The reaction OH* + AcOH → OAc* + H2O (AcOH = acetic acid) on amorphous SiO2 with a methylated surface, used as a model of SiOCH, having 2.8 Si-CH3 and 1.4 OH per square nanometer (1.45 nm² cell, gas at 10 Pa) was studied in transition-state theory on HSE06-D3(BJ)//r2SCAN+rVV10 (remark: not checked against measurements; a lower, reacted state exists; one patch of a glass that a learned potential made; the slab may have a lower form), where its k_B T² d ln k_des/dT for the gaseous product at 250 °C equals 0.27 eV and its log10 k_des (k_des in s⁻¹) for the gaseous product at 250 °C equals 12.5.
The reaction [C2H4S2]H* + HfCl4 → [C2H4S2]HfCl3* + HCl at a full inhibitor layer of 1,2-ethanedithiol (bound by ethanedithiol + NH2* → C2H5S2* + NH3; 3.4 per nm²), less one molecule per cell, on amorphous Si3N4 surface with 4.3 NH2 nm⁻² and 4.3 NH nm⁻² (1.16 nm² cell, gas at 10 Pa) was studied in transition-state theory on r2SCAN+rVV10 (remark: not checked against measurements; its edge-sharing tetrahedra may be unusually reactive; one patch of a glass that a learned potential made; the reference layer relaxed to a lower form; the slab has a lower form; with estimated vibrations), where its k_B T² d ln k_des/dT for the gaseous product at 250 °C equals 0.53 eV, its log10 of the prefactor of desorption of the gaseous product in s⁻¹ at 250 °C equals 15.8 and its log10 k_des (k_des in s⁻¹) for the gaseous product at 250 °C equals 10.7.
The reaction OH* + tBuCOOH → O2CtBu* + H2O (tBuCOOH = pivalic acid) on amorphous HfO2 with 6.7 OH/nm² (1.19 nm² cell, gas at 10 Pa) was studied in transition-state theory on r2SCAN+rVV10 (remark: not checked against measurements; an upper limit; one patch of a glass that a learned potential made; other bonds change too; with estimated vibrations), where its k_B T² d ln k_des/dT for the gaseous product at 250 °C equals 1.17 eV, its log10 of the prefactor of desorption of the gaseous product in s⁻¹ at 250 °C equals 16.1 and its log10 k_des (k_des in s⁻¹) for the gaseous product at 250 °C equals 4.8.